Calculated properties

We ran r2SCAN on beta-boron suboxide and found that its bulk elastic modulus is 236 GPa. In the lab, B6O (R-3m) shows a bulk modulus of 180 GPa. We ran r2SCAN on Zr2Ni2Zn3 (space group C2/m) and found that its bulk elastic modulus is 136 GPa. When LaScFe2Ge2C (space group Cm) is calculated with r2SCAN, the bulk elastic modulus is 96 GPa. When Ag4Zn5Ga2 (space group P2/m) is calculated with r2SCAN, the bulk elastic modulus is 91 GPa. When Sc3Te (space group Cmcm, no. 63) is calculated with r2SCAN, the bulk elastic modulus is 70 GPa. When Ca5InZn4 (space group P4/mmm, no. 123) is calculated with r2SCAN, the bulk elastic modulus is 37 GPa. When B10Na2O17Tl2 (space group C2/c, no. 15) is calculated with r2SCAN, the bulk elastic modulus is 24 GPa. We ran r2SCAN on Li2CaSiO4 (lithium calcium silicate) (space group I-42m, no. 121) and found that its bulk elastic modulus is 103 GPa.